Computed values

AlO6Sc3 (R-3) | Boltzmann equation in r2SCAN | coherence fraction κC/(κP + κC) at 600 K from r2SCAN BTE calculations 14.00 % | lattice thermal conductivity anisotropy ratio κ_max/κ_min at 600 K (BTE, r2SCAN) 1.15 | smallest eigenvalue of the κL tensor at 600 K (r2SCAN-BTE) 7.43 W/m-K | average frequency-normalised phonon linewidth at 600 K (Boltzmann transport, r2SCAN) 2.70 % | mean phonon thermal conductivity at 600 K calculated with the r2SCAN functional 8.16 W/m-K
CaLu2O4 (Fd-3m) | Boltzmann equation in r2SCAN | coherence fraction κC/(κP + κC) at 600 K from r2SCAN BTE calculations 7.54 % | lattice thermal conductivity anisotropy ratio κ_max/κ_min at 600 K (BTE, r2SCAN) 1.00 | smallest eigenvalue of the κL tensor at 600 K (r2SCAN-BTE) 6.81 W/m-K | average frequency-normalised phonon linewidth at 600 K (Boltzmann transport, r2SCAN) 3.83 % | mean phonon thermal conductivity at 600 K calculated with the r2SCAN functional 6.81 W/m-K
clinopyroxene GeMgO3 (C2/c) | Boltzmann equation in r2SCAN | coherence fraction κC/(κP + κC) at 600 K from r2SCAN BTE calculations 12.24 % | lattice thermal conductivity anisotropy ratio κ_max/κ_min at 600 K (BTE, r2SCAN) 1.80 | smallest eigenvalue of the κL tensor at 600 K (r2SCAN-BTE) 4.80 W/m-K | average frequency-normalised phonon linewidth at 600 K (Boltzmann transport, r2SCAN) 2.75 % | mean phonon thermal conductivity at 600 K calculated with the r2SCAN functional 6.16 W/m-K
LaO4Y (Cm) | Boltzmann equation in r2SCAN | coherence fraction κC/(κP + κC) at 600 K from r2SCAN BTE calculations 8.49 % | lattice thermal conductivity anisotropy ratio κ_max/κ_min at 600 K (BTE, r2SCAN) 1.33 | smallest eigenvalue of the κL tensor at 600 K (r2SCAN-BTE) 3.37 W/m-K | average frequency-normalised phonon linewidth at 600 K (Boltzmann transport, r2SCAN) 5.14 % | mean phonon thermal conductivity at 600 K calculated with the r2SCAN functional 4.07 W/m-K
zircon-type LaO4V | Boltzmann equation in r2SCAN | coherence fraction κC/(κP + κC) at 600 K from r2SCAN BTE calculations 10.55 % | lattice thermal conductivity anisotropy ratio κ_max/κ_min at 600 K (BTE, r2SCAN) 1.42 | smallest eigenvalue of the κL tensor at 600 K (r2SCAN-BTE) 3.53 W/m-K | average frequency-normalised phonon linewidth at 600 K (Boltzmann transport, r2SCAN) 4.14 % | mean phonon thermal conductivity at 600 K calculated with the r2SCAN functional 4.03 W/m-K
calcium ferrite-type CaAl2O4 (Pnma) | Boltzmann equation in r2SCAN | coherence fraction κC/(κP + κC) at 600 K from r2SCAN BTE calculations 17.50 % | lattice thermal conductivity anisotropy ratio κ_max/κ_min at 600 K (BTE, r2SCAN) 2.13 | smallest eigenvalue of the κL tensor at 600 K (r2SCAN-BTE) 4.94 W/m-K | average frequency-normalised phonon linewidth at 600 K (Boltzmann transport, r2SCAN) 2.39 % | mean phonon thermal conductivity at 600 K calculated with the r2SCAN functional 6.93 W/m-K
Ba4SiP4 (P-43n) | Boltzmann equation in r2SCAN | coherence fraction κC/(κP + κC) at 600 K from r2SCAN BTE calculations 23.20 % | lattice thermal conductivity anisotropy ratio κ_max/κ_min at 600 K (BTE, r2SCAN) 1.00 | smallest eigenvalue of the κL tensor at 600 K (r2SCAN-BTE) 1.19 W/m-K | average frequency-normalised phonon linewidth at 600 K (Boltzmann transport, r2SCAN) 5.99 % | mean phonon thermal conductivity at 600 K calculated with the r2SCAN functional 1.19 W/m-K
Zr3GeO8 (I-42m) | Boltzmann equation in r2SCAN | coherence fraction κC/(κP + κC) at 600 K from r2SCAN BTE calculations 29.44 % | lattice thermal conductivity anisotropy ratio κ_max/κ_min at 600 K (BTE, r2SCAN) 1.19 | smallest eigenvalue of the κL tensor at 600 K (r2SCAN-BTE) 2.34 W/m-K | average frequency-normalised phonon linewidth at 600 K (Boltzmann transport, r2SCAN) 4.90 % | mean phonon thermal conductivity at 600 K calculated with the r2SCAN functional 2.64 W/m-K
Ca2O8Zr3 (C2/m) | Boltzmann equation in r2SCAN | coherence fraction κC/(κP + κC) at 600 K from r2SCAN BTE calculations 17.43 % | lattice thermal conductivity anisotropy ratio κ_max/κ_min at 600 K (BTE, r2SCAN) 1.59 | smallest eigenvalue of the κL tensor at 600 K (r2SCAN-BTE) 2.38 W/m-K | average frequency-normalised phonon linewidth at 600 K (Boltzmann transport, r2SCAN) 4.62 % | mean phonon thermal conductivity at 600 K calculated with the r2SCAN functional 3.24 W/m-K
Ba3Ga4O9 (P-1) | Boltzmann equation in r2SCAN | coherence fraction κC/(κP + κC) at 600 K from r2SCAN BTE calculations 50.94 % | lattice thermal conductivity anisotropy ratio κ_max/κ_min at 600 K (BTE, r2SCAN) 1.30 | smallest eigenvalue of the κL tensor at 600 K (r2SCAN-BTE) 0.86 W/m-K | average frequency-normalised phonon linewidth at 600 K (Boltzmann transport, r2SCAN) 7.55 % | mean phonon thermal conductivity at 600 K calculated with the r2SCAN functional 0.968 W/m-K
AlO4V (P-1) | Boltzmann equation in r2SCAN | coherence fraction κC/(κP + κC) at 600 K from r2SCAN BTE calculations 24.31 % | lattice thermal conductivity anisotropy ratio κ_max/κ_min at 600 K (BTE, r2SCAN) 1.30 | smallest eigenvalue of the κL tensor at 600 K (r2SCAN-BTE) 3.58 W/m-K | average frequency-normalised phonon linewidth at 600 K (Boltzmann transport, r2SCAN) 3.05 % | mean phonon thermal conductivity at 600 K calculated with the r2SCAN functional 4.13 W/m-K
P2SrZr (R-3m) | Boltzmann equation in r2SCAN | coherence fraction κC/(κP + κC) at 600 K from r2SCAN BTE calculations 3.00 % | average frequency-normalised phonon linewidth at 600 K (Boltzmann transport, r2SCAN) 2.20 %